Within GGA-PBE, CsRbBr8 in Pc is found to have a mean radius of the first coordination shell around the bromine site of 2.595 Å.